Simulation summary

SrY2Te4 (space group P2/m), neutral Sr vacancy, 28-atom cell, from the pure elements | hybrid DFT (HSE06) (remark: doubtful: it includes the strain energy of another functional's geometry) | defect formation enthalpy ΔH$_{f}$ 5.55 eV
intermetallic Sc$_{2}$Co$_{3}$Al (space group R$\bar{3}$m), $\mathrm{B_{i}}^{0}$, 24-site supercell, all Δμ = 0 relative to the elemental phases | OFR2 (remark: doubtful: it includes the strain energy of another functional's geometry) | defect formation enthalpy ΔH$_{f}$ 0.04 eV
intermetallic ZrNi$_{6}$Al (space group P4/mmm), $\mathrm{Vac_{Ni}}^{0}$ (next to 4 Al and 8 Ni), 32-site supercell, all Δμ = 0 relative to the elemental phases | DFT (PBEsol) | defect formation enthalpy ΔH$_{f}$ 1.84 eV
InGa5P2As4 (space group Cm), neutral As vacancy (site 4 of 4), 36-atom cell, from the pure elements | hybrid DFT (HSE06) (remark: doubtful: it includes the strain energy of another functional's geometry) | defect formation enthalpy ΔH$_{f}$ 3.85 eV
barium strontium chromium oxide (Ba$_{2}$SrCr$_{2}$O$_{8}$) (space group R3m), $\mathrm{Vac_{Ba}}^{0}$ (6-fold site), 26-site supercell, all Δμ = 0 relative to the elemental phases | DFT (r2SCAN) (remark: doubtful) | defect formation enthalpy ΔH$_{f}$ 5.95 eV
Bi$_{3}$Sb$_{3}$Se$_{2}$Te$_{7}$ (space group P1), $\mathrm{Se_{i}}^{0}$, 30-site supercell, all Δμ = 0 relative to the elemental phases | HSE06+D3(BJ) (remark: doubtful: it includes the strain energy of another functional's geometry) | defect formation enthalpy ΔH$_{f}$ 0.56 eV
Ga$_{2}$In$_{6}$TeSe$_{7}$, $\mathrm{Ga_{Se}}^{0}$ (site 4 of 7) in a sheet, 32-site supercell, all Δμ = 0 relative to the elemental phases | DFT (r2SCAN) | defect formation enthalpy ΔH$_{f}$ 3.32 eV
intermetallic Nb$_{7}$V (space group I4/mmm), $\mathrm{Va_{Nb}}^{0}$ (next to 12 Nb and 2 V), 32-atom host supercell, V-rich regime | DFT (r2SCAN) | defect formation enthalpy ΔH$_{f}$ 2.96 eV
GaAlSeS (space group P-3m1), neutral S vacancy, 32-atom cell, from the pure elements | HSE06+D3(BJ) (remark: doubtful: it includes the strain energy of another functional's geometry) | defect formation enthalpy ΔH$_{f}$ 3.48 eV
Y2AuZn (space group Fm-3m), neutral Zn-on-Au antisite, 32-atom cell, from the pure elements | MACE-MPA-0 (machine-learned potential) | defect formation enthalpy ΔH$_{f}$ 0.92 eV
La2NiAu3Ge4 (space group P-4m2), neutral Ge vacancy (site 1 of 3), 30-atom cell, from the pure elements | DFT (r2SCAN) | defect formation enthalpy ΔH$_{f}$ 0.26 eV
cadmium zinc selenide (Cd$_{5}$ZnSe$_{6}$) (space group P1), $\mathrm{Vac_{Se}}^{0}$ (site 5 of 6), 24-site supercell, all Δμ = 0 relative to the elemental phases | WC (remark: doubtful: it includes the strain energy of another functional's geometry) | defect formation enthalpy ΔH$_{f}$ 2.83 eV
indium gallium aluminum arsenide (In$_{3}$Ga$_{4}$AlAs$_{8}$) (space group Amm2), $\mathrm{Vac_{In}}^{0}$ (site 2 of 3), 32-site supercell, all Δμ = 0 relative to the elemental phases | DFT (PBEsol) | defect formation enthalpy ΔH$_{f}$ 3.02 eV
NbZrSe$_{2}$Te$_{2}$ (space group P2/m), $\mathrm{Vac_{Se}}^{0}$, 24-site supercell, all Δμ = 0 relative to the elemental phases | rVV10 | defect formation enthalpy ΔH$_{f}$ 1.98 eV
EuGe2-type BaSi$_{2}$, $\mathrm{H_{i}}^{0}$, 27-atom host supercell, Ba-rich regime | DFT (LDA) (remark: doubtful: it includes the strain energy of another functional's geometry) | defect formation enthalpy ΔH$_{f}$ -0.32 eV
ZrHfSSe$_{3}$ (space group P2/m), $\mathrm{Vac_{Zr}}^{0}$ (next to 2 S and 4 Se), 24-site supercell, all Δμ = 0 relative to the elemental phases | r2SCAN+rVV10 | defect formation enthalpy ΔH$_{f}$ 7.83 eV
TiMo3S8 (space group Pmm2), neutral S vacancy (site 1 of 4), 24-atom cell, from the pure elements | DFT (LDA) (remark: doubtful: it includes the strain energy of another functional's geometry) | defect formation enthalpy ΔH$_{f}$ 2.70 eV
cesium silver gold selenide (CsAgAu$_{2}$Se$_{2}$) (space group C2/m), $\mathrm{Au_{Cs}}^{0}$, 36-site supercell, all Δμ = 0 relative to the elemental phases | MS-PBEl (remark: doubtful: it includes the strain energy of another functional's geometry) | defect formation enthalpy ΔH$_{f}$ 3.68 eV
intermetallic Ta$_{2}$Ni$_{5}$ (space group C2/c), $\mathrm{Vac_{Ni}}^{0}$ (11-fold site), 28-atom host supercell, Ni-rich regime | DFT (r2SCAN) | defect formation enthalpy ΔH$_{f}$ 1.73 eV
barium palladium nitride (BaPdN) (space group P4$_{2}$/mmc), $\mathrm{H_{i}}^{0}$, 24-site supercell, all Δμ = 0 relative to the elemental phases | DFT (r2SCAN) | defect formation enthalpy ΔH$_{f}$ 0.30 eV
Cd$_{6}$Mg$_{2}$S$_{3}$Se$_{5}$ (space group Cm), $\mathrm{Vac_{Cd}}^{0}$ (site 3 of 6), 32-site supercell, all Δμ = 0 relative to the elemental phases | PET-MAD-S 1.6 (machine-learned potential) | defect formation enthalpy ΔH$_{f}$ 3.85 eV
Sr$_{2}$B$_{2}$S$_{5}$ (space group P1), $\mathrm{S_{i}}^{0}$, 36-site supercell, all Δμ = 0 relative to the elemental phases | DFT (LDA) (remark: doubtful: it includes the strain energy of another functional's geometry) | defect formation enthalpy ΔH$_{f}$ -0.18 eV
Na$_{3}$Ba$_{3}$PBi$_{2}$ (space group P31m), $\mathrm{Vac_{Bi}}^{0}$, 27-site supercell, all Δμ = 0 relative to the elemental phases | DFT (PBEsol) (remark: doubtful) | defect formation enthalpy ΔH$_{f}$ 3.15 eV
intermetallic RuNiCu$_{8}$Al$_{2}$ (space group P3m1), $\mathrm{Ru_{Cu}}^{0}$ (site 8 of 8), 36-site supercell, all Δμ = 0 relative to the elemental phases | vdW-DF-cx (remark: doubtful: it includes the strain energy of another functional's geometry) | defect formation enthalpy ΔH$_{f}$ 0.02 eV